Calculated properties

- Co5Pt3SiGe3 (P3m1): MACE-MPA-0 (machine-learned potential) lowest optical phonon frequency at Γ (imaginary shown as negative) 51.93 cm^-1
- InY₃N₄ (R3̄m, No. 166), -2.4% uniaxial strain along [0001], other dimensions held: r²SCAN0 computed band gap 2.85 eV